Calculated properties

Formula & Space group & System & experiment & Theory & Remark & Effective mass of electrons [mₑ] \\
\hline
ScInAl₂O₆ & R3 & -1% (0001) biaxial strain & - & DFT (PBE) & - & 0.43 \\
ordered NaTa₀.₅Nb₀.₅O₃ & P4/m & +1% (001) biaxial strain & - & DFT (PBE) & doubtful & 0.43 \\
indium monophosphide & - & +1.2% (001) biaxial strain & unstrained InP (cubic, F-43m): electron mass = 0.08 m_e & DFT (PBE) & - & 0.05 \\
HfSnSi₂O₈ & P2 & - & - & DFT (PBE) & - & 0.46 \\
CSi₉ & I4̄ & - & - & GLLB-SC & doubtful & 0.28 \\
Cd₃Mg₄O₇ & Imm2 & - & - & DFT (PBEsol) & - & 0.24 \\
lanthanum yttriate & P3m1 & - & - & DFT (PBEsol) & - & 0.97 \\
rosiaite (lead metaantimonate) & - & - & - & DFT (PBEsol) & - & 0.40 \\
Pb₂LaTaO₆ & Pmm2 & at 1.5 GPa & - & DFT (PBE) & - & 0.41 \\
hafnium germanate & Pc & - & - & WC & - & 0.55 \\
CsCdI₂Br & C2 & - & - & DFT-LDA & - & 0.37 \\
ordered Hf₀.₇₅Zr₀.₂₅O₂ & Pmm2 & +0.5% [001] uniaxial strain & - & DFT-LDA & - & 0.91 \\
TiSi3O8 & R-3m & -0.75% biaxial strain in the (11-20) plane & - & DFT (PBEsol) & doubtful & 3.94 \\
HfPtSe2Te2 & - & sheet, +1.5% biaxial strain in its plane & - & DFT-LDA & doubtful: the gap is so narrow that the bands may be inverted & 0.47 \\
ordered Sr₀.₅Ca₀.₅TiO₃ & P4/mmm & - & - & rSCAN & - & 0.60 \\
Sn₂As₂O₇ & P2₁/c & - & - & DFT (PBEsol) & - & 1.17 \\
BiBr3 & P6322 & -4.5% biaxial strain in the (0001) plane, other dimensions held & - & rev-vdW-DF2 & - & 0.59 \\
tetragonal ZrOS & P4/nmm & +0.75% biaxial strain in the (001) plane & - & DFT (r2SCAN) & - & 0.45 \\
CdMg2ZnS3Se & Cm & +2.4% biaxial strain in the (001) plane & - & GLLB-SC & - & 0.23 \\
magnesium metasilicate & C2/m & under uniaxial strain of +2.25% in the [010] direction, other dimensions fixed & - & DFT (PBEsol) & - & 0.41 \\
Ge2Si3 & C2/m & - & - & GFN1-xTB (tight binding) & doubtful: the gap is so narrow that the bands may be inverted & 0.32 \\
Pb₃ZrSn₂O₉ & P4/mmm & - & - & DFT (PBEsol) & - & 0.34 \\
ordered Sc₀.₆Ga₀.₄N & C2/m & - & - & DFT (PBE) & - & 0.40 \\
Cd₆S₃Se₂Te & P31m & - & - & DFT (PBE) & - & 0.08 \\